DFT results

gas-phase reaction GaH3(AsH3) → GaH3 + AsH3; a collision-limit estimate on r2SCAN-D4//PBE0-D3(BJ) (remark: not checked against measurements); log10 of the upper limit to the high-pressure-limit rate constant (s⁻¹) at 200 °C 11.3; log10 of the upper limit to the high-pressure-limit rate constant (s⁻¹) at 300 °C 12.0; log10 of the upper limit to the high-pressure-limit rate constant (s⁻¹) at 400 °C 12.5
gas-phase reaction YCl2(OiPr) → YCl2 + OiPr; a collision-limit estimate on ωB97M-V//PBE0-D3(BJ) (remark: not checked against measurements); log10 of the upper limit to the high-pressure-limit rate constant (s⁻¹) at 200 °C -36.8; log10 of the upper limit to the high-pressure-limit rate constant (s⁻¹) at 300 °C -27.1; log10 of the upper limit to the high-pressure-limit rate constant (s⁻¹) at 400 °C -20.3
gas-phase reaction TaCpCl4 → TaCl4 + Cp; a collision-limit estimate on CCSD(T)//PBE0-D3(BJ) (remark: not checked against measurements); log10 of the upper limit to the high-pressure-limit rate constant (s⁻¹) at 200 °C -9.9; log10 of the upper limit to the high-pressure-limit rate constant (s⁻¹) at 300 °C -4.5; log10 of the upper limit to the high-pressure-limit rate constant (s⁻¹) at 400 °C -0.7
gas-phase reaction [NbH5]2 → 2 NbH5; a collision-limit estimate on r2SCAN-D4//PBE0-D3(BJ) (remark: not checked against measurements); log10 of the upper limit to the high-pressure-limit rate constant (s⁻¹) at 200 °C -13.2; log10 of the upper limit to the high-pressure-limit rate constant (s⁻¹) at 300 °C -7.6; log10 of the upper limit to the high-pressure-limit rate constant (s⁻¹) at 400 °C -3.7
the gas-phase reaction Mg(OtBu)2 → Mg(OtBu) + OtBu; a collision-limit estimate on CCSD(T)//PBE0-D3(BJ) (remark: not checked against measurements); log10 of the upper limit to the high-pressure-limit rate constant (s⁻¹) at 200 °C -26.5; log10 of the upper limit to the high-pressure-limit rate constant (s⁻¹) at 300 °C -18.6; log10 of the upper limit to the high-pressure-limit rate constant (s⁻¹) at 400 °C -13.0
gas-phase reaction GaMe2(nPr) → GaMe2 + nPr; a collision-limit estimate on CCSD(T)//PBE0-D3(BJ) (remark: not checked against measurements); log10 of the upper limit to the high-pressure-limit rate constant (s⁻¹) at 200 °C -14.4; log10 of the upper limit to the high-pressure-limit rate constant (s⁻¹) at 300 °C -8.5; log10 of the upper limit to the high-pressure-limit rate constant (s⁻¹) at 400 °C -4.4
the gas-phase reaction InCl2(NSi2H6) → InCl2 + NSi2H6, NSi2H6: disilylamido; a collision-limit estimate on ωB97M-V//PBE0-D3(BJ) (remark: not checked against measurements); log10 of the upper limit to the high-pressure-limit rate constant (s⁻¹) at 200 °C -15.2; log10 of the upper limit to the high-pressure-limit rate constant (s⁻¹) at 300 °C -9.1; log10 of the upper limit to the high-pressure-limit rate constant (s⁻¹) at 400 °C -4.9
gas-phase reaction Pt(CO)3(NMe3) → Pt(CO)2(NMe3) + CO; a collision-limit estimate on PBE0-D3(BJ) (remark: not checked against measurements); log10 of the upper limit to the high-pressure-limit rate constant (s⁻¹) at 200 °C 9.9; log10 of the upper limit to the high-pressure-limit rate constant (s⁻¹) at 300 °C 11.4; log10 of the upper limit to the high-pressure-limit rate constant (s⁻¹) at 400 °C 12.5
gas-phase reaction CrO2Et2 → CrO2Et + Et; a collision-limit estimate on CCSD(T)//PBE0-D3(BJ) (remark: not checked against measurements; a large T1 diagnostic); log10 of the upper limit to the high-pressure-limit rate constant (s⁻¹) at 200 °C -1.9; log10 of the upper limit to the high-pressure-limit rate constant (s⁻¹) at 300 °C 1.9; log10 of the upper limit to the high-pressure-limit rate constant (s⁻¹) at 400 °C 4.6
gas-phase reaction Ru(CO)4(NH3) → Ru(CO)3(NH3) + CO; a collision-limit estimate on ωB97M(2)//PBE0-D3(BJ) (remark: not checked against measurements); log10 of the upper limit to the high-pressure-limit rate constant (s⁻¹) at 200 °C 5.8; log10 of the upper limit to the high-pressure-limit rate constant (s⁻¹) at 300 °C 7.9; log10 of the upper limit to the high-pressure-limit rate constant (s⁻¹) at 400 °C 9.5
gas-phase reaction Ru(C2Me2)(CO)4 → Ru(C2Me2)(CO)3 + CO, C2Me2: 2-butyne; a collision-limit estimate on CCSD(T)//PBE0-D3(BJ) (remark: not checked against measurements); log10 of the upper limit to the high-pressure-limit rate constant (s⁻¹) at 200 °C 8.5; log10 of the upper limit to the high-pressure-limit rate constant (s⁻¹) at 300 °C 10.2; log10 of the upper limit to the high-pressure-limit rate constant (s⁻¹) at 400 °C 11.3
gas-phase reaction SiMe(NH2)3 → Si(NH2)3 + Me; a collision-limit estimate on r2SCAN-D4//PBE0-D3(BJ) (remark: not checked against measurements); log10 of the upper limit to the high-pressure-limit rate constant (s⁻¹) at 200 °C -21.1; log10 of the upper limit to the high-pressure-limit rate constant (s⁻¹) at 300 °C -14.2; log10 of the upper limit to the high-pressure-limit rate constant (s⁻¹) at 400 °C -9.3
gas-phase reaction ZrCl3(dmae) → ZrCl3 + dmae, dmae: 2-dimethylaminoethoxo; a collision-limit estimate on r2SCAN-D4//PBE0-D3(BJ) (remark: not checked against measurements); log10 of the upper limit to the high-pressure-limit rate constant (s⁻¹) at 200 °C -34.8; log10 of the upper limit to the high-pressure-limit rate constant (s⁻¹) at 300 °C -25.1; log10 of the upper limit to the high-pressure-limit rate constant (s⁻¹) at 400 °C -18.4
gas-phase reaction GaMe2Cl → GaMeCl + Me; a collision-limit estimate on PBE0-D3(BJ) (remark: not checked against measurements); log10 of the upper limit to the high-pressure-limit rate constant (s⁻¹) at 200 °C -15.2; log10 of the upper limit to the high-pressure-limit rate constant (s⁻¹) at 300 °C -9.4; log10 of the upper limit to the high-pressure-limit rate constant (s⁻¹) at 400 °C -5.3
the gas-phase reaction GeMe3(NH2) → GeMe2(NH2) + Me; a collision-limit estimate on CCSD(T)//PBE0-D3(BJ) (remark: not checked against measurements); log10 of the upper limit to the high-pressure-limit rate constant (s⁻¹) at 200 °C -18.1; log10 of the upper limit to the high-pressure-limit rate constant (s⁻¹) at 300 °C -11.8; log10 of the upper limit to the high-pressure-limit rate constant (s⁻¹) at 400 °C -7.3
gas-phase reaction TeH(NiPr2) → TeH + NiPr2; a collision-limit estimate on ωB97M(2)//PBE0-D3(BJ) (remark: not checked against measurements; spin-orbit coupling is treated only roughly); log10 of the upper limit to the high-pressure-limit rate constant (s⁻¹) at 200 °C -0.2; log10 of the upper limit to the high-pressure-limit rate constant (s⁻¹) at 300 °C 3.0; log10 of the upper limit to the high-pressure-limit rate constant (s⁻¹) at 400 °C 5.2
gas-phase reaction TaCl(OH)4 → TaCl(OH)3 + OH; a collision-limit estimate on r2SCAN-D4//PBE0-D3(BJ) (remark: not checked against measurements); log10 of the upper limit to the high-pressure-limit rate constant (s⁻¹) at 200 °C -31.7; log10 of the upper limit to the high-pressure-limit rate constant (s⁻¹) at 300 °C -22.8; log10 of the upper limit to the high-pressure-limit rate constant (s⁻¹) at 400 °C -16.5
the gas-phase reaction GeMe3(NHiPr) → GeMe3 + NHiPr; a collision-limit estimate on PBE0-D3(BJ) (remark: not checked against measurements); log10 of the upper limit to the high-pressure-limit rate constant (s⁻¹) at 200 °C -16.7; log10 of the upper limit to the high-pressure-limit rate constant (s⁻¹) at 300 °C -10.3; log10 of the upper limit to the high-pressure-limit rate constant (s⁻¹) at 400 °C -5.8
gas-phase reaction ZrF4(NH3) → ZrF4 + NH3; a collision-limit estimate on CCSD(T)//PBE0-D3(BJ) (remark: not checked against measurements); log10 of the upper limit to the high-pressure-limit rate constant (s⁻¹) at 200 °C 6.1; log10 of the upper limit to the high-pressure-limit rate constant (s⁻¹) at 300 °C 8.0; log10 of the upper limit to the high-pressure-limit rate constant (s⁻¹) at 400 °C 9.2
gas-phase reaction SiF(OMe)3 → Si(OMe)3 + F; a collision-limit estimate on ωB97M(2)//PBE0-D3(BJ) (remark: not checked against measurements); log10 of the upper limit to the high-pressure-limit rate constant (s⁻¹) at 200 °C -57.5; log10 of the upper limit to the high-pressure-limit rate constant (s⁻¹) at 300 °C -44.4; log10 of the upper limit to the high-pressure-limit rate constant (s⁻¹) at 400 °C -35.2
gas-phase reaction Ir(EtCp)(chd) → Ir(chd) + EtCp, chd: 1,3-cyclohexadiene; a collision-limit estimate on ωB97M(2)//PBE0-D3(BJ) (remark: not checked against measurements); log10 of the upper limit to the high-pressure-limit rate constant (s⁻¹) at 200 °C -40.5; log10 of the upper limit to the high-pressure-limit rate constant (s⁻¹) at 300 °C -29.7; log10 of the upper limit to the high-pressure-limit rate constant (s⁻¹) at 400 °C -22.1
gas-phase reaction OsCp2 → OsCp + Cp; a collision-limit estimate on ωB97M-V//PBE0-D3(BJ) (remark: not checked against measurements); log10 of the upper limit to the high-pressure-limit rate constant (s⁻¹) at 200 °C -50.4; log10 of the upper limit to the high-pressure-limit rate constant (s⁻¹) at 300 °C -37.8; log10 of the upper limit to the high-pressure-limit rate constant (s⁻¹) at 400 °C -28.9
gas-phase reaction Ti(OMe)3(OSiMe3) → Ti(OMe)3 + OSiMe3; a collision-limit estimate on ωB97M(2)//PBE0-D3(BJ) (remark: not checked against measurements); log10 of the upper limit to the high-pressure-limit rate constant (s⁻¹) at 200 °C -31.3; log10 of the upper limit to the high-pressure-limit rate constant (s⁻¹) at 300 °C -22.1; log10 of the upper limit to the high-pressure-limit rate constant (s⁻¹) at 400 °C -15.6
gas-phase reaction BiMe2 → BiMe + Me; a collision-limit estimate on ωB97M-V//PBE0-D3(BJ) (remark: not checked against measurements); log10 of the upper limit to the high-pressure-limit rate constant (s⁻¹) at 200 °C -1.5; log10 of the upper limit to the high-pressure-limit rate constant (s⁻¹) at 300 °C 1.8; log10 of the upper limit to the high-pressure-limit rate constant (s⁻¹) at 400 °C 4.0